Relaxed structures from a DFT study of the reaction Pt(CH2CHCH2)2* → Pt(CH2CHCH2)* + CH2CHCH2* on Si-terminated PtSi(011) (axes b < a < c) precovered with 5.7 I per nm²

They can include metastable forms and reference structures, such as a clean host or a free molecule. Learned potentials proposed many of the starting structures, and made any amorphous part.

A slab (I9Pt48Si48), relaxed in rev-vdW-DF2 with the first 48 atoms held:
105
Lattice="13.2958 0 0 -5.9615 11.8844 0 0 0 27.5" pbc="T T F"
Si 6.135 1.099 6
Si 12.101 1.52 6
Si 1.321 4.07 6
Si 7.286 4.491 6
Si -3.494 7.041 6
Si 2.472 7.462 6
Si 4.988 10.012 6
Si -2.342 10.433 6
Pt 3.877 0.831 6.859
Pt 8.06 2.352 6.859
Pt -0.938 3.802 6.859
Pt 3.245 5.323 6.859
Pt 7.544 6.773 6.859
Pt -1.569 8.294 6.859
Pt 2.729 9.744 6.859
Pt 6.912 11.265 6.859
Pt 10.164 0.376 7.21
Pt 1.167 1.826 7.21
Pt 5.35 3.347 7.21
Pt 9.648 4.797 7.21
Pt 0.535 6.318 7.21
Pt 4.834 7.768 7.21
Pt -4.279 9.289 7.21
Pt 0.019 10.739 7.21
Si 7.906 0.108 8.069
Si 10.422 2.658 8.069
Si 3.091 3.079 8.069
Si 5.607 5.629 8.069
Si -1.723 6.051 8.069
Si 0.793 8.601 8.069
Si 6.758 9.022 8.069
Si -4.021 11.572 8.069
Si 4.608 0.151 9.099
Si 7.124 2.701 9.099
Si -0.206 3.122 9.099
Si 2.31 5.672 9.099
Si 8.275 6.093 9.099
Si -2.505 8.643 9.099
Si 3.461 9.065 9.099
Si 5.977 11.615 9.099
Pt 0.567 0.984 9.958
Pt 4.866 2.433 9.958
Pt 9.049 3.955 9.958
Pt 0.051 5.405 9.958
Pt 4.234 6.926 9.958
Pt 8.533 8.376 9.958
Pt -0.58 9.897 9.958
Pt 3.719 11.347 9.958
Pt 2.126 3.437 10.246
Pt 6.956 0.466 10.27
Pt 11.168 1.964 10.304
Pt 6.358 4.928 10.281
Pt -2.693 6.414 10.273
Pt 1.548 7.932 10.267
Pt 5.81 9.364 10.287
Pt -3.259 10.874 10.271
Si 2.857 1.298 11.073
Si 8.927 1.635 11.127
Si -1.965 4.276 11.103
Si 4.112 4.618 11.099
Si 6.543 7.224 11.124
Si -0.701 7.605 11.103
Si 7.798 10.561 11.081
Si 1.691 10.225 11.166
Si 5.522 1.64 12.245
Si 3.238 7.2 12.245
Si 4.409 10.521 12.211
Si -0.45 1.224 12.268
Si 8.052 4.206 12.26
Si 0.727 4.621 12.267
Si 9.227 7.588 12.304
Si -1.585 10.139 12.279
Pt 1.539 2.43 13.017
Pt 5.663 3.948 13.05
Pt 0.913 6.943 12.983
Pt 0.364 11.307 13.003
Pt 10.527 0.925 13.104
Pt 10.039 5.369 13.072
Pt 5.22 8.342 13.104
Pt -3.919 9.907 13.056
Pt 3.558 0.446 13.173
Pt 7.849 1.983 13.196
Pt -1.207 3.409 13.186
Pt 3.021 4.909 13.19
Pt 7.275 6.401 13.245
Pt -1.788 7.871 13.211
Pt 6.705 10.822 13.167
Pt 2.469 9.378 13.273
Si 1.288 0.207 14.106
Si 3.766 2.732 14.096
Si 9.852 3.094 14.145
Si -0.976 5.732 14.1
Si 4.831 6.222 14.239
Si 7.512 8.709 14.151
Si 0.169 9.077 14.158
Si 3.221 11.353 14.491
I 7.119 0.667 15.641
I 6.846 5.119 15.746
I 3.407 6.656 16.273
I 0.495 0.756 16.382
I -0.428 5.653 16.509
I 8.193 8.613 16.536
I 4.038 2.462 16.56
I 9.878 3.134 16.641
I 4.359 10.6 16.581
